First-principles data

formula; symmetry; method; result
melilite-type Sr2MnSi2O7; -; r2SCAN+U; "11 component of the elastic stiffness tensor in Voigt notation 145 GPa; 12 component of the elastic stiffness tensor in Voigt notation 82.3 GPa; 13 component of the elastic stiffness tensor in Voigt notation 57.6 GPa; 33 component of the elastic stiffness tensor in Voigt notation 139 GPa; 44 component of the elastic stiffness tensor in Voigt notation 35.4 GPa; 66 component of the elastic stiffness tensor in Voigt notation 48.0 GPa"
Ac1 Bi1 O8 V2; #119; r2SCAN; "Ac 5f PDOS per atom integrated over occupied states 0.4; Ac 5f-band center vs. VBM (occupied states) -1.72 eV; V 3d PDOS per atom integrated over occupied states 2.9; V 3d-band center vs. VBM (occupied states) -2.73 eV; O 2p PDOS per atom integrated over occupied states 4.8; O 2p-band center vs. VBM (occupied states) -1.74 eV"
BaCo2Sn2; C2/c; r2SCAN; "EFG tensor eigenvalue V_zz for Ba -4.70 ×10²¹ V/m²; asymmetry parameter η of the Ba EFG tensor 0.88; magnitude of e²qQ/h at the Ba site 26.8 MHz; Ba NQR frequency ν_NQR (highest line) 15.0 MHz; EFG tensor eigenvalue V_zz for Co 2.97 ×10²¹ V/m²; asymmetry parameter η of the Co EFG tensor 0.70"
CdSnSbAs; I212121; r2SCAN+rVV10; "44 component of the elastic stiffness tensor in Voigt notation 29.7 GPa; 55 component of the elastic stiffness tensor in Voigt notation 28.9 GPa; 66 component of the elastic stiffness tensor in Voigt notation 29.9 GPa"
Mn1 O14 P4 V1; #1; r2SCAN+U; heat of formation -2.34 eV/atom
F12 K2 Mg1 Pd3; #12; r2SCAN; DOS at the Fermi level 0.060 per eV per atom
Mg1 O11 P4; #14; r2SCAN+SOC; "valence-band spin-splitting energy 0.00 meV; valence-band spin-splitting strength α_v 0.00 eV Å; conduction band spin-splitting energy 0.00 meV; conduction-band spin-splitting constant α 0.00 eV Å"
C14H14MnN2O5S2; #15; r2SCAN+rVV10; average spin moment per Mn atom including induced moments 5 Bohr magnetons